| compound | space group | theory | bulk modulus [GPa] |
|---|---|---|---|
| Ga5NAs4 | I-4 | HISS | 96 |
| ScZrGa | P4/nmm | PBEsol | 90 |
| AuAg2Zn | I-4m2 | PBEsol | 131 |
| Mo3Ag | P2/m | HSE06 | 196 |